According to r²SCAN+rVV10, P42/nmc tetragonal HfO2 containing 6.25% silicon on the metal sites (clamped to the polar phase's (001) plane at +2% biaxial strain, in its own lowest orientation, one quasi-random Hf30Si2O64 cell) (remark: this method missed its lab check; the tetragonal cell is distorted, and is tetragonal only on average) has a mean static permittivity (at fixed strain) of 21.9, a static permittivity normal to the film (at fixed strain, with its fourfold axis in the film's plane) of 24.3, a lowest principal static permittivity (at fixed strain) of 17.3, a middle principal static permittivity (at fixed strain) of 22.0 and a highest principal static permittivity (at fixed strain) of 26.3.
At the r²SCAN+rVV10 with PBEsol's Born charges and ε∞ level, perovskite-type NaTaO3 ((001) film at -2% biaxial strain, space group Pnma, pseudocubic axes a ≤ b, single domain at 0 K and fixed strain) (remark: this method missed its lab check; a very soft mode makes the permittivity uncertain normal to the film; functionals disagree over twofold along one direction; the soft mode is very sensitive to the pseudopotentials) shows a mean static permittivity of 224, a static permittivity normal to the film of 550, a static permittivity along a of 62.8, a static permittivity along b of 62.8 and a static permittivity along c of 550.
According to r²SCAN, monoclinic HfO2, space group P21/c, with Al on 6.25% and Ta on 6.25% of cation sites (stress-free, one quasi-random Hf28Al2Ta2O64 cell) has a mean static permittivity (at fixed strain) of 18.3, a lowest principal static permittivity (at fixed strain) of 15.2, a middle principal static permittivity (at fixed strain) of 19.0 and a highest principal static permittivity (at fixed strain) of 20.7.
According to r²SCAN, HfO2 in the P21/c phase with Zr/(total cations) = 25% and the dopants filling adjacent cation sheets one at a time perpendicular to the polar cell's a axis (stress-free, Hf24Zr8O64 cell) has a mean static permittivity (at fixed strain) of 18.2, a lowest principal static permittivity (at fixed strain) of 15.0, a middle principal static permittivity (at fixed strain) of 18.9 and a highest principal static permittivity (at fixed strain) of 20.8.
At the r²SCAN+rVV10 level, vacancy-compensated Ba-doped HfO2 (monoclinic, P21/c) with 3.12% Ba on cation sites and 1.56% vacancies on O sites (clamped to the polar phase's (001) plane at -3% biaxial strain, in its own lowest orientation, one quasi-random Hf31BaO63 cell) (remark: not checked against measurements) shows a mean static permittivity (at fixed strain) of 16.6, a static permittivity normal to the film (at fixed strain, with its long axis along the film's normal and its twofold axis in the film's plane) of 15.0, a mean optical permittivity of 4.63, a lowest principal static permittivity (at fixed strain) of 14.3, a middle principal static permittivity (at fixed strain) of 17.4 and a highest principal static permittivity (at fixed strain) of 18.1.
According to r²SCAN+rVV10 with PBEsol's Born charges and ε∞, perovskite CaHfO3 ((001) film at +1% biaxial strain, space group P21/m, pseudocubic axes a ≤ b, single domain at 0 K and fixed strain) (remark: not checked against measurements) has a mean static permittivity of 30.6, a static permittivity normal to the film of 22.4, a static permittivity along a of 26.8, a static permittivity along b of 42.6 and a static permittivity along c of 22.4.
At the LDA level, a rutile (001) TiO2/SnO2 SL (3 and 1 cation planes in turn, stress-free, space group Imma, the ideal rutile cell's axes a ≤ b, single domain at 0 K and fixed strain) (remark: the same calculation in r2SCAN+rVV10 missed its lab check; undoped rutile TiO2 comes out much too soft) shows a mean static permittivity of 135, a static permittivity normal to the layers of 148, a static permittivity along a of 128, a static permittivity along b of 128 and a static permittivity along c of 148.
At the r²SCAN+rVV10 level, monoclinic Hf0.5Zr0.5O2 (P21/c) alloyed with Ti at 25% of the metal sites (stress-free, one quasi-random Hf12Zr12Ti8O64 cell) shows a mean static permittivity (at fixed strain) of 22.8, a lowest principal static permittivity (at fixed strain) of 17.1, a middle principal static permittivity (at fixed strain) of 23.8 and a highest principal static permittivity (at fixed strain) of 27.5.
According to LDA, monoclinic (P21/c) ZrO2 with Sr on 6.25% of the cation sites and compensating vacancies on 3.12% of the O sites, with the dopants filling adjacent cation planes in turn, normal to the polar phase's c axis (stress-free, Zr30Sr2O62 cell) has a mean static permittivity (at fixed strain) of 19.1, a lowest principal static permittivity (at fixed strain) of 16.4, a middle principal static permittivity (at fixed strain) of 19.6 and a highest principal static permittivity (at fixed strain) of 21.3.
At the r²SCAN+rVV10 with PBEsol's Born charges and ε∞ level, an anatase TiO2 supercell of 8 formula units with 1 Ti replaced by Sr and 2 H added interstitially (lowest arrangement found, stress-free, space group P2, the ideal anatase cell's axes a ≤ b, single domain at 0 K and fixed strain) (remark: this method missed its lab check) shows a mean static permittivity of 31.3, a static permittivity along a of 35.1, a static permittivity along b of 35.1 and a static permittivity along c of 23.8.
At the r²SCAN+rVV10 with PBEsol's Born charges and ε∞ level, defective CaTiO3 in the perovskite structure with 2 H_int and 1 calcium vacancy per 8-formula-unit cell (lowest arrangement found, stress-free, space group P1, pseudocubic axes a ≤ b ≤ c, single domain at 0 K and fixed strain) (remark: this method missed its lab check; the cell is polar, so this may be a frozen ferroelectric's response; r2SCAN+rVV10 overestimates undoped CaTiO3's permittivity) shows a mean static permittivity of 86.5, a static permittivity along a of 138, a static permittivity along b of 82.5 and a static permittivity along c of 39.0.
According to r²SCAN+rVV10, polar orthorhombic (Pca21) ZrO2 with Tm on 18.8% of the cation sites and compensating vacancies on 4.69% of the O sites (stress-free, one quasi-random Zr26Tm6O61 cell) (remark: the polar phase is strongly distorted) has a mean static permittivity (at fixed strain) of 28.4, a static permittivity along the long axis a (at fixed strain) of 24.0, a static permittivity along b (at fixed strain) of 26.0 and a static permittivity along the polar axis c (at fixed strain) of 35.4.
According to GGA-PBEsol, P21/c ZrO2 co-doped with 3.12% Al and 3.12% Y on the cation sublattice, charge-compensated by vacancies on 1.56% of O sites (stress-free, one quasi-random Zr30AlYO63 cell) has a mean static permittivity (at fixed strain) of 20.7, a lowest principal static permittivity (at fixed strain) of 17.5, a middle principal static permittivity (at fixed strain) of 21.7 and a highest principal static permittivity (at fixed strain) of 22.9.
At the r²SCAN+rVV10 level, ZrO2 in the polar orthorhombic Pca2_1 structure with Al replacing 3.12% and Gd replacing 3.12% of the cations, charge-balanced by vacancies on 1.56% of the O sites (stress-free, one quasi-random Zr30AlGdO63 cell) shows a mean static permittivity (at fixed strain) of 25.5, a static permittivity along the long axis a (at fixed strain) of 20.6, a static permittivity along b (at fixed strain) of 26.9 and a static permittivity along the polar axis c (at fixed strain) of 28.9.
According to r²SCAN, P21/c HfO2 doped with 6.25% Ce on cation sites, the dopants filling adjacent cation planes in turn perpendicular to the b axis of the polar phase (stress-free, Hf30Ce2O64 cell) has a mean static permittivity (at fixed strain) of 18.6, a lowest principal static permittivity (at fixed strain) of 15.5, a middle principal static permittivity (at fixed strain) of 19.2 and a highest principal static permittivity (at fixed strain) of 21.1.
At the r²SCAN+rVV10 with PBEsol's Born charges and ε∞ level, Ga-substituted rutile TiO2 (8-f.u. supercell, 2 Ga_Ti, 1 oxygen vacancy) (lowest arrangement found, (110) film at -2% biaxial strain, space group Cm, the ideal rutile cell's axes a ≤ b, single domain at 0 K and fixed strain) (remark: this method missed its lab check; for one orientation of the dopants; undoped rutile TiO2 comes out much too soft) shows a mean static permittivity of 65.0, a static permittivity normal to the film of 121, a static permittivity along a of 79.8, a static permittivity along b of 79.8 and a static permittivity along c of 35.5.
At the GGA-PBEsol level, t-Hf0.5Zr0.5O2 (space group P42/nmc) with uncompensated vacancies on 4.69% of the O sublattice (stress-free, one quasi-random Hf16Zr16O61 cell) (remark: the same calculation in r2SCAN+rVV10 missed its lab check) shows a mean static permittivity (at fixed strain) of 62.3, a lowest principal static permittivity (at fixed strain) of 19.6, a middle principal static permittivity (at fixed strain) of 77.9 and a highest principal static permittivity (at fixed strain) of 89.4.
According to r²SCAN, polar orthorhombic (Pca21) ZrO2 with Ni on 9.38% of the cation sites and compensating vacancies on 4.69% of the O sites (stress-free, one quasi-random Zr29Ni3O61 cell) has a mean static permittivity (at fixed strain) of 29.3, a static permittivity along the long axis a (at fixed strain) of 21.8, a static permittivity along b (at fixed strain) of 26.5 and a static permittivity along the polar axis c (at fixed strain) of 39.5.
At the LDA level, monoclinic ZrO2 (P21/c) alloyed with Si at 6.25% of the metal sites (clamped to the polar phase's (001) plane at +1% biaxial strain, in its own lowest orientation, one quasi-random Zr30Si2O64 cell) (remark: not checked against measurements) shows a mean static permittivity (at fixed strain) of 18.4, a static permittivity normal to the film (at fixed strain, with its long axis in the film's plane and its twofold axis in the film's plane) of 20.7, a mean optical permittivity of 5.16, a lowest principal static permittivity (at fixed strain) of 16.1, a middle principal static permittivity (at fixed strain) of 18.3 and a highest principal static permittivity (at fixed strain) of 20.7.
According to GGA-PBEsol, vacancy-compensated Ba-doped ZrO2 (monoclinic, P21/c) with 6.25% Ba on cation sites and 3.12% vacancies on O sites (stress-free, one quasi-random Zr30Ba2O62 cell) has a mean static permittivity (at fixed strain) of 21.3, a lowest principal static permittivity (at fixed strain) of 17.6, a middle principal static permittivity (at fixed strain) of 23.0 and a highest principal static permittivity (at fixed strain) of 23.3.
At the r²SCAN+rVV10 level, ZrO2 in the polar orthorhombic Pca2_1 structure doped with Si at 3.12% of cation sites and containing uncompensated O vacancies at 1.56% of O sites (stress-free, one quasi-random Zr31SiO63 cell) (remark: not checked against measurements) shows a mean static permittivity (at fixed strain) of 25.8, a mean optical permittivity of 5.27, a static permittivity along the long axis a (at fixed strain) of 21.7, a static permittivity along b (at fixed strain) of 28.5 and a static permittivity along the polar axis c (at fixed strain) of 27.3.
According to LDA, charge-compensated Ba-doped tetragonal Hf0.5Zr0.5O2 (P42/nmc) with Ba on 3.12% of cation sites and vacancies on 1.56% of O sites (clamped to the polar phase's (111) plane at +1% biaxial strain, in its own lowest orientation, one quasi-random Zr16Hf15BaO63 cell) (remark: the same calculation in r2SCAN+rVV10 missed its lab check; the tetragonal cell is distorted, and is tetragonal only on average) has a mean static permittivity (at fixed strain) of 33.1, a static permittivity normal to the film (at fixed strain, with its fourfold axis at about 55° to the film's normal) of 31.7, a lowest principal static permittivity (at fixed strain) of 28.1, a middle principal static permittivity (at fixed strain) of 31.0 and a highest principal static permittivity (at fixed strain) of 40.2.
At the GGA-PBEsol level, Mg-substituted rutile TiO2 (8-f.u. supercell, 1 Mg_Ti, 1 oxygen vacancy) (lowest arrangement found, (110) film at 0% biaxial strain, space group Cm, the ideal rutile cell's axes a ≤ b, single domain at 0 K and fixed strain) (remark: the same calculation in r2SCAN+rVV10 missed its lab check; for one orientation of the dopants; the cell is polar, so this may be a frozen ferroelectric's response; undoped rutile TiO2 comes out much too soft) shows a mean static permittivity of 105, a static permittivity normal to the film of 75.3, a static permittivity along a of 88.6, a static permittivity along b of 88.6 and a static permittivity along c of 137.
At the r²SCAN+rVV10 level, cation-anion co-doped m-ZrO2 (P21/c), Nb on 12.5% of cation sites, N on 6.25% of anion sites (stress-free, one quasi-random Zr28Nb4O60N4 cell) shows a mean static permittivity (at fixed strain) of 22.0, a lowest principal static permittivity (at fixed strain) of 17.2, a middle principal static permittivity (at fixed strain) of 23.7 and a highest principal static permittivity (at fixed strain) of 25.1.